compound & symmetry & system & experiment & method & remark & result \\
\hline
monoclinic NbTe$_{2}$ & - & indium replacing niobium (site 1 of 2), site fraction 1/9 & - & r2SCAN+D3(BJ) & - & unit-cell parameter a 14.79 Å; b 3.754 Å; lattice parameter c 9.341 Å; ⟨d⟩ from the doped site to its 6 NNs 2.942 Å; atomic volume change ΔΩ/Ω$_{0}$ 3.833 % \\
ScInN2 & P4/mmm & neutral Sc vacancy, 32-atom cell & - & HSE06 & doubtful & net magnetic moment of the simulation cell (spin only) 1.004 μ_B \\
rock-salt SnSe & - & (110) face, 14.7 Å thin film & SnSe (Pnma): work function 3.9 eV & PBEsol & - & electron work function 4.1 eV \\
trigonal HfWCN & P3m1 & - & - & PBEsol & - & heat of formation -0.7 eV/atom \\
monoclinic GeSi$_{3}$O$_{8}$ & P2/m & phosphorus replacing oxygen (site 1 of 4), x_P = 6.25% & - & r2SCAN & - & net magnetic moment of the simulation cell (spin only) 1 μ_B; maximum spin magnetic moment on a single atom 0.362 μ_B \\
scheelite-type CaWO$_{4}$ & - & (001) face, 5.8 Å thin film & - & PET-MAD-S 1.6 (machine-learned potential) & - & surface energy 0.5 J m⁻² \\
monoclinic Ti$_{2}$Mo$_{5}$ & C2/m & (100) face, 9.8 Å thin film & - & PBEsol & - & average nearest-neighbor distance 2.629 Å; z$_{max}$ − z$_{min}$ of the slab's atomic positions 8.685 Å; minimum interatomic distance 2.574 Å \\
monoclinic SnPt$_{2}$Se$_{6}$ & C2/m & isolated sheet, layer number N = 1 & - & PBE+D3(BJ) & - & electron affinity χ 4.4 eV \\
orthorhombic SnGeO$_{4}$ & P2$_{1}$2$_{1}$2 & (010) face, 10.2 Å thin film & - & PBE & - & average nearest-neighbor distance 1.883 Å; z$_{max}$ − z$_{min}$ of the slab's atomic positions 9.774 Å; minimum interatomic distance 1.759 Å \\
W$_{4}$S$_{3}$O$_{5}$ & - & neutral vacant oxygen site (site 3 of 4) in a sheet, 36-atom cell, μ$_{i}$ = μ$_{i}$(pure element) & - & r2SCAN & - & defect formation enthalpy ΔH$_{f}$ 4.5 eV \\
monoclinic HfZr$_{4}$C$_{2}$N$_{3}$ & Cm & - & - & r2SCAN & - & average DOS within approximately ±0.4 eV of the Fermi level 0.246 states/eV per atom \\
orthorhombic Mn$_{3}$FeRu$_{2}$As$_{3}$ & Amm2 & - & - & PBE & doubtful: the cell and its end members may not have kept one structure & energy relative to the composition-weighted average of MnFeAs and MnRuAs in their P-62m forms 1.628 meV atom⁻¹ \\
cubic InGa & Pm-3m & (110) face, 7.5 Å thin film & - & PBE & doubtful: it includes the strain energy of another functional's geometry & surface energy 0.3 J m⁻² \\
Pt2NiCuAl5 & P3m1 & (11-20) surface, 4.0 Å film & - & r2SCAN & - & average DOS within approximately ±0.2 eV of the Fermi level 0.508 states/eV per atom \\
tetragonal FePdNi$_{2}$ & P4/mmm & neutral nickel antisite on the palladium site, 32-atom cell, μ$_{i}$ = μ$_{i}$(pure element) & - & r2SCAN & - & defect formation enthalpy ΔH$_{f}$ 0.1 eV \\
Ag & - & (001) face, 10.1 Å thin film & bulk Ag (Fm-3m): band gap 0 eV (a metal, no gap) & LDA (VWN) & - & calculated bandgap energy 0.0 eV \\
PtPd3Ni2Si3 & Amm2 & (010) surface, 5.3 Å film & - & PBEsol & - & average DOS within approximately ±0.2 eV of the Fermi level 0.368 states/eV per atom \\
cubic perovskite SrHfO$_{3}$ & - & - & - & PBEsol & - & cell volume per atom 14 A^3/atom \\
monoclinic LaLuSc$_{2}$Al$_{4}$O$_{12}$ & C2/m & - & - & HSE06 & doubtful: the k-points may have missed a band edge, or a crossing of bands & calculated bandgap energy 5.3 eV \\
hexagonal GdCl$_{3}$ & P6$_{3}$/m & (0001) face, 6.1 Å thin film & - & PBEsol & - & maximum spin magnetic moment on a single atom 6.787 μ_B \\
tetragonal Cd & I4/mmm & (001) face, 10.1 Å thin film & Cd (A3, P63/mmc): work function 4.1 eV & PBEsol & - & electron work function 4.0 eV \\
HfSnO4 & I41/amd & V substituting for Hf, 1 in 4 & - & PBE & - & substitution energy 4.9 eV \\
orthorhombic LiH$_{2}$OCl & Cmcm & - & - & HSE06@PBE & - & calculated bandgap energy 6.7 eV \\
rhombohedral ZnSnO$_{3}$ & R32 & - & - & r2SCAN+D3(BJ) & - & harmonic average of the effective mass of holes over crystal directions 1.647 mₑ \\